Computed values

H/Si(001)-(2×1) (fully covered apart from the reacting sites), band of the Ge-B stretch of BH2 bonded to Ge and Si (mixed with the bend of SiH bonded to B and two Si; one mode per cell) at the reacting site after the step BH3(g) → BH2* + H* (at the two atoms of one dimer (bare Si and bare Ge)), 2.4 nm² surface cell / PBEsol (remark: the product may have lower forms) / average length of the stretching bonds 1.985 Å
α-cristobalite SiO<sub>2</sub>(101) surface with 4.9 single silanol groups per nm², band of the Si-O stretch of O bonded to Hf and Si (mixed with the Hf-O stretch of O bonded to Hf and Si; one mode per cell) at the reacting site after the step O-HfCl3* + H2O → O-HfCl2(OH)* + HCl (earlier: HfCl4 binds at O-H and loses Cl as HCl), 1.6 nm² surface cell / r2SCAN+rVV10 (remark: the product may have lower forms) / average length of the stretching bonds 1.622 Å / longitudinal interatomic force constant (Cartesian IFC) of the bond 23.7 eV/Å² / share of the assigned vibration in the band 44 %